Computed values

[GGA-PBEsol] tetragonal NbHf₂Ge (P4/mmm, #123): product of resistivity and electron mean free path in the ab plane = 10.35 10⁻¹⁶ Ω m², Poisson's ratio (Voigt–Reuss–Hill average) = 0.326, polycrystalline P-wave velocity = 4.243 km s⁻¹, transverse wave speed cT in a polycrystalline solid = 2.155 km s⁻¹, elastic-constant Debye temperature TD = 272.5 K
[PET-MAD-S 1.6 (machine-learned potential)] monoclinic CuAuCs₄As₂ (C2/m, #12): E_form = -0.52 eV/atom
[PET-OMat-S (machine-learned potential)] monoclinic Au₂CaSiSTe₃ (Cm, #8) (remark: without LO-TO splitting): highest Γ-point phonon frequency = 446 cm^-1
[SevenNet-l3i5+D3(BJ) (machine-learned potential)] rhombohedral AlLaCO (R-3m, #166): E_form = -1.52 eV/atom
[WC] MoRuNiAl (F-43m): DOS within ~0.2 eV of EF = 1.257 states/eV per atom, average band velocity magnitude at EF = 2.055 10⁵ m/s, degree of spin polarisation around EF = -24.61 %, largest single-site spin moment (m_max) = 0.383 Bohr magnetons
[GGA-PBEsol] tetragonal AlCu₂Nb (P4mm, #99): product of resistivity and electron mean free path, averaged over directions = 12.37 10⁻¹⁶ Ω m², product of resistivity and electron mean free path in the ab plane = 11.22 10⁻¹⁶ Ω m², ρ0 × λ (∥ c) = 15.52 10⁻¹⁶ Ω m², Poisson's ratio (Voigt–Reuss–Hill average) = 0.313, polycrystalline P-wave velocity = 5.792 km s⁻¹, transverse wave speed cT in a polycrystalline solid = 3.024 km s⁻¹
[MACE-MPA-0 (machine-learned potential)] YPdZnSi2 (I-4m2): wavenumber of the lowest-lying optical phonon at the Brillouin zone centre (negative if imaginary) = 85.74 cm^-1
[MACE-MPA-0 (machine-learned potential)] hexagonal Ba₂Zn₂SiPb (P-6m2, #187): bulk elastic modulus = 36 GPa
[HSEsol] A15 IrMo₃, at 7.5 GPa: wavenumber of the lowest-lying optical phonon at the Brillouin zone centre (negative if imaginary) = 87.95 cm^-1
[GGA-PBEsol] Zn2Ge2P3Sb (C2) (remark: without LO-TO splitting): highest Γ-point phonon frequency = 366 cm^-1
[r²SCAN] tetragonal Zn₄Pd₆TiHf (I4/mmm, #139) (remark: doubtful: the cell and its end members may not have kept one structure): mixing enthalpy with respect to P4/mmm TiPd₃Zn₂ and P4/mmm HfPd₃Zn₂ = 6.957 meV atom⁻¹
[r²SCAN] cubic niobium (Im-3m, #229), -0.75% [001] uniaxial strain: density = 8.588 g cm⁻³, mean distance to the closest neighbouring atom = 2.858 angstrom, minimum first-shell distance around Nb = 2.858 angstrom, maximum distance from Nb to its first-shell neighbors = 2.858 angstrom, mean transverse normal strain = 0.268 % [experiment: unstrained Nb (cubic, Im-3m): density = 8.57 g/cm³ (298 K)]